K10O3I4 (I4/mmm) / r²SCAN+rVV10 / calculated band gap: 1.63 eV
Al$_6$Ca$_3$Cu$_2$Ni (R-3m) / r²SCAN / states at the Fermi level per eV per atom of its element (Ca 3d): 0.31 / states at the Fermi level per eV per atom of its element (Ni 3d): 0.38 / states at the Fermi level per eV per atom of its element (Cu 3d): 0.083 / states at the Fermi level per eV per atom of its element (Al 3p): 0.33
Ga$_5$ZnZr$_6$ (Immm) / r²SCAN / mean Bader basin volume (Zr): 16.5 Å³ / mean Bader basin volume (Zn): 18.9 Å³ / mean Bader basin volume (Ga): 21.0 Å³
PtRh$_2$Te$_6$ (P-31m) / r²SCAN+rVV10 / interband ε2 (0.5 eV): 20 / interband ε2 (0.75 eV): 26 / interband ε2 (1 eV): 26 / interband ε2 (1.25 eV): 26 / interband ε2 (1.5 eV): 25 / interband ε2 (2 eV): 21